Simulation summary

| compound | space group | theory | Tc obtained from the isotropic Eliashberg equations with the r²SCAN functional [K] |
|---|---|---|---|
| LiCuSb | F-43m | isotropic Eliashberg theory in r²SCAN | 0.0 |